With HSE06 ΔSCF on r²SCAN geometries, we obtain for a Va_Ga-Si_In pair in CuAu-I ordered In0.5Ga0.5As (In and Ga in alternate (001) planes (the real alloy is mostly random), charge -2, atom: As with 1 Ga at 2.43 Å and 2 In at 2.59 to 2.60 Å, 2.2 Å from the defect) (remark: such values missed their lab check; one k-point can split like atoms by about 0.3 eV) an E_B(As 3d) − E_B(As 3d, perfect crystal) of -1.06 eV.
With PBEsol ΔSCF on HSE06 geometries, we obtain for an As atom (bonded to 1 Ga at 2.45 Å, 1 Al at 2.58 Å and 1 In at 2.67 Å; 1.7 Å from the defect's centre; 0.8 Å into the In0.5Ga0.5As from the interface) at an As dangling bond (backed by one Al, one Ga and one In) with added F (charge -2; 0.1 Å into the In0.5Ga0.5As from the interface) in a stack of Al2O3 film on the As-terminated In0.5Ga0.5As(001) substrate (remark: atoms' shifts narrowly missed their lab check; one small model of the interface; the alloy is an ordered stand-in; the passivant doesn't stay bonded at the defect; the defect has rebonded away from its first site) a XPS binding-energy shift of As 3d from the same atom's defect-free value of -1.40 eV, a contribution of initial-state effects to the arsenic 3d XPS shift compared with the same atom without the defect of -1.11 eV and a final-state contribution to the As 3d core-level shift relative to the same atom without the defect of -0.29 eV.
With PBEsol ΔSCF on r²SCAN geometries, we obtain for a Va_As-Ga_As pair in gallium monoarsenide (charge +1, atom: As with 4 Ga at 2.41 to 2.50 Å, 4.6 Å from the defect) (remark: such values missed their lab check; one k-point can split like atoms by about 0.3 eV) an E_B(As 3d) − E_B(As 3d, perfect crystal) of 0.29 eV.